At the HSE level, the point defect Se_S in monazite-type anhydrous calcium sulfate (substitution level 1/4) shows a ΔE_sub of 3.58 eV.

According to r²SCAN+SOC, the point defect Mo_Ta in orthorhombic SiTaW [#62] (substitution level 1/8) has a ΔE_sub of 0.85 eV.

According to GGA-PBEsol, the point defect B_C (5-fold site) in rhombohedral Al2C5Hf2Ti2 [#166] (substitution level 1/15) has a ΔE_sub of 1.71 eV.

According to r²SCAN, the point defect Mn_Li in tetragonal CsHgLiTe2 [#119] (substitution level 1/5) has a ΔE_sub of 1.77 eV.